DFT (PBEsol) gives orthorhombic WMoGeSi3 [Cmcm, #63] a formation energy of -0.41 eV per atom.

MACE-MPA-0 (machine-learned potential) predicts that NiAu4Ag [P4/mmm] has a bulk modulus B_0 of 125 GPa.